BeO(10-10) (P6_3mc)/SrBr2(100) (P4/n) heterojunction by r²SCAN+rVV10 with HSE06 band edges → valence band discontinuity ΔEv (positive if higher in BeO) -1.94 eV, conduction band discontinuity ΔEc (positive if higher in BeO) 2.15 eV
In(001) (I4/mmm) on top of MgS(100) (Fm-3m) by r²SCAN+rVV10 → d_min (film–substrate) 3.37 angstrom, interface dipole potential 0.268 eV
Ir(111) on Zr-ended CaZrO3(010) (orthorhombic perovskite structure) by r²SCAN+rVV10 with HSE06 band edges → n-type Schottky barrier 2.84 eV
Si(111) (Fd-3m) on top of Si2N2O(010) (Cmc2_1) by r²SCAN+rVV10 → separation work 2.44 J/m2, d_min (film–substrate) 1.77 angstrom, interface dipole potential -0.267 eV
Fm-3m Pd(111) on P63/mmc Na3Sb(0001) by r²SCAN+rVV10 (remark: this method failed a lab check: work of separation) → separation work 1.45 J/m2
β-Al0.5Ga1.5O3/β-Al0.75In0.25GaO3 on β-Al0.5Ga1.5O3(001) by a dielectric-dependent hybrid + SOC (remark: this method failed a lab check: barrier for holes) → valence band discontinuity ΔEv (positive if higher in β-Al0.5Ga1.5O3) 0.0223 eV
R-3c TeO3(01-12) on 4H SiC(11-20) by r²SCAN+rVV10 → separation work 4.10 J/m2, d_min (film–substrate) 1.47 angstrom, interface dipole potential 2.59 eV
Sc5Si3(10-10) (P6_3/mcm)/InGaN2(100) (Pmc2_1) [wurtzite (11-20)] by r²SCAN+rVV10 with HSE06 band edges (remark: this method failed a lab check: a barrier's change between two metals on one substrate) → n-type Schottky barrier -0.0751 eV, p-type Schottky barrier 1.67 eV
Au(100) (Fm-3m) on top of ZnGa2O4(100) (Fd-3m) by r²SCAN+rVV10 (remark: this method failed a lab check: work of separation) → separation work 1.14 J/m2
Pm-3m PrCd(110) on F-43m AlSb(110) by r²SCAN+rVV10 → d_min (film–substrate) 2.79 angstrom, interface dipole potential -0.745 eV
BiVO4(010) (C2/c)/Gd2Ti2O7(100) (Fd-3m) heterojunction by r²SCAN+rVV10 with HSE06 band edges (remark: 4f levels left out) → valence band discontinuity ΔEv (positive if higher in BiVO4) 1.47 eV, conduction band discontinuity ΔEc (positive if higher in BiVO4) 0.121 eV
BeF2(10-10) (P3_121)/Al2O3(01-12) (R-3c) heterojunction by r²SCAN+rVV10 with HSE06 band edges → valence band discontinuity ΔEv (positive if higher in BeF2) -3.09 eV, conduction band discontinuity ΔEc (positive if higher in BeF2) -0.222 eV
MnFe6CoRhPt (P4mm), (001) surface plane by r2SCAN → specific surface energy 1.96 J/m2
AlN(11-20) (P6_3mc)/CdP2(010) (Pna2_1) heterojunction, fit 3 by r²SCAN+rVV10 with HSE06 band edges → valence band discontinuity ΔEv (positive if higher in AlN) -2.36 eV, conduction band discontinuity ΔEc (positive if higher in AlN) 1.16 eV
Ta3V2Cr4 (Imma) by PBEsol → density 11.38 g cm⁻³, E_hull (compound itself excluded from the hull) -2 meV/atom, density of states at the Fermi energy 0.57 per eV per atom
CuSbS2(001) (Pnma) on top of LuNbO4(110) (C2/c) by r²SCAN+rVV10 → separation work 0.830 J/m2, d_min (film–substrate) 2.16 angstrom, interface dipole potential 0.957 eV
SrF2(111) (Fm-3m) on top of PbBi2S4(100) (Pnma) by r²SCAN+rVV10 → separation work 0.395 J/m2, d_min (film–substrate) 2.54 angstrom, interface dipole potential -0.391 eV
Si0.125Ge0.875/Si0.5Ge0.5 on Si0.375Ge0.625(001) by HSE06 + SOC → conduction band discontinuity ΔEc (positive if higher in Si0.5Ge0.5) -0.280 eV, valence band discontinuity ΔEv (positive if higher in Si0.125Ge0.875) 0.346 eV, computed band gap Eg of Si0.125Ge0.875 0.834 eV, computed band gap Eg of Si0.5Ge0.5 0.900 eV
AlAs(110) (F-43m)/ScAlN2(110) (Pmc2_1) [wurtzite (10-10)] heterojunction by r²SCAN+rVV10 with HSE06 band edges → valence band discontinuity ΔEv (positive if higher in AlAs) 1.48 eV, conduction band discontinuity ΔEc (positive if higher in AlAs) -0.748 eV
TaB (Fm-3m), (100) surface plane by r2SCAN → specific surface energy 2.27 J/m2
1L-MoTeS/1L-MoS2 by r²SCAN+rVV10 → interlayer binding energy 17.7 meV Å⁻², separation between the two sheets 3.36 angstrom, interface dipole energy 0.0305 eV
Cr2AlC(0001) (P6_3/mmc)/AlSb(111)A (F-43m), fit 3 by r²SCAN+rVV10 with HSE06 band edges (remark: this method failed a lab check: a barrier's change between two metals on one substrate) → n-type Schottky barrier 0.967 eV, p-type Schottky barrier 0.587 eV
P21/m MoTe2(001) on Pmc21 AlGaN2(100) [wurtzite (11-20)], fit 3 by r²SCAN+rVV10 with HSE06 band edges (remark: this method failed a lab check: a barrier's change between two metals on one substrate) → n-type Schottky barrier 2.43 eV, p-type Schottky barrier 1.96 eV
PbS(110) (Fm-3m)/CdS(110) (F-43m) heterojunction, fit 2 by r²SCAN+rVV10 with HSE06 band edges → valence band discontinuity ΔEv (positive if higher in PbS) 1.43 eV, conduction band discontinuity ΔEc (positive if higher in PbS) -0.232 eV